Q: What does HISS give for a P self-interstitial in cubic InP in F-43m (net magnetization 0 μB (q = +3), 1 μB (q = +2)) (remark: one charge is never the lowest (negative U); this method missed its lab check)?
A: The transition level above valence band (+3/+2) is 0.32 eV and the transition level below conduction band (+3/+2) is 1.41 eV.

Q: What does HSE06-D3(BJ)//r2SCAN+rVV10 give for the reaction Hf* + 4 F* + 4 Htfac(g) → Hf vacancy + Hf(tfac)4(g) + 4 HF(g) (tfac = trifluoroacetylacetonate) at a top Hf atom (originally bonded to 6 F; already out on the surface, 6.3 Å from its lattice site) on surface-fluorinated monoclinic HfO2(-111) (F coverage: 18.3 atoms/nm²) (on a reconstructed surface, cell area 1.31 nm²) (remark: r2SCAN+rVV10 missed its lab check on which materials etch; the surface has many rebuilt forms, and lower ones may exist; the surface is metastable, as it has a lower form)?
A: The overall reaction energy per atom removed is 2.25 eV.